Calculated properties

Task: estimate the GGA-PBEsol result for Fe₃Al₄ [C2/m, #12].
Answer: mean density of states in a window of roughly ±0.4 eV centred on E_F 0.626 states/eV per atom, spin polarization P close to the Fermi level -31.91 % and max. atomic spin moment m_s 1.934 μB

Q: What does r²SCAN give for Pd substituting for Ag (site 2 of 5) in SrLaAg10 [Pmmm] (1 in 20)?
A: The mean density of states in a window of roughly ±0.4 eV centred on E_F is 0.462 states/eV per atom.

Task: estimate the GGA-PBEsol result for Pt₄NaNi₁₁ [Amm2, #38] (short dopant–dopant distance).
Answer: mean density of states in a window of roughly ±0.4 eV centred on E_F 1.412 states/eV per atom, spin polarization P close to the Fermi level -51.30 %, total magnetic moment per cell 17.16 μB, max. atomic spin moment m_s 0.800 μB and pair interaction energy E_int (negative values indicate attraction) -0.382 eV

Q: What does HSE give for O on the N site (O_N) (site 2 of 4) in ZrTi₂N₃ [P3̄m1, #164] (on 1 of 24 sublattice sites)?
A: The mean density of states in a window of roughly ±0.4 eV centred on E_F is 0.296 states/eV per atom.